pristine β-Si3N4(0001), C atom (in C6H17N2Si; bonded to 3 H and N; C-N 1.50 Å; one of 3 alike) of reacted SiMe2(NMe2)2 (split into C6H17N2Si (on N and Si) and H (on N)), coverage 0.67 per nm² by r2SCAN on r2SCAN+rVV10 geometries (remark: the surface is metastable, as it has a lower form; other products may be lower) => C Bader charge (ground state) 0.31 e, C Bader charge (core-hole state, incl. hole charge) -0.80 e, ΔN_Bader of the adsorbate (core-hole state minus ground state, overestimates charge transfer) 0.17, peak-to-peak variation of the initial-state carbon 1s shift among like atoms 0.57 eV
amorphous Al2O3 with 7.2 F atoms/nm², C atom (bonded to 2 H, C and Ga, and to Al of the surface) of intact adsorbed GaEt3, coverage 0.90 per nm² by r2SCAN on r2SCAN+rVV10 geometries (remark: one small patch, and a learned potential made the glass; the surface is metastable, as it has a lower form; a bond of the surface opens) => C Bader charge (ground state) -0.72 e, C Bader charge (core-hole state, incl. hole charge) -1.35 e, ΔN_Bader of the adsorbate (core-hole state minus ground state, overestimates charge transfer) 0.15
non-crystalline SiO2 carrying 4.1 OH per nm² of surface, C atom (in a molecule with no bond to the surface; bonded to N and 3 C) of intact adsorbed tBuNH2, coverage 0.69 per nm² by r2SCAN on r2SCAN+rVV10 geometries (remark: one small patch, and a learned potential made the glass; the surface is metastable, as it has a lower form; at best metastable, as a reacted form is lower) => C Bader charge (ground state) 0.40 e, C Bader charge (core-hole state, incl. hole charge) -0.73 e, ΔN_Bader of the adsorbate (core-hole state minus ground state, overestimates charge transfer) 0.09
hydroxylated monoclinic ZrO2(-111) surface (4.5 bridging OH/nm²), C atom (bonded to O and Co; one of 6 alike) of intact adsorbed dicobalt hexacarbonyl tert-butylacetylene, coverage 0.75 per nm² by r2SCAN on r2SCAN+rVV10 geometries (remark: at best metastable, as a reacted form is lower) => C Bader charge (ground state) 1.02 e, peak-to-peak variation of the initial-state carbon 1s shift among like atoms 0.34 eV
hydroxylated (-111) face of monoclinic-phase HfO2 bearing 2.3 terminal and 2.3 bridging OH groups per square nanometer, C atom (bonded to 3 H and C; one of 2 alike) of intact adsorbed SiH3(NEt2), coverage 0.76 per nm² by r2SCAN on r2SCAN+rVV10 geometries => C Bader charge (ground state) 0.02 e, C Bader charge (core-hole state, incl. hole charge) -1.11 e, ΔN_Bader of the adsorbate (core-hole state minus ground state, overestimates charge transfer) 0.15, peak-to-peak variation of the initial-state carbon 1s shift among like atoms 0.20 eV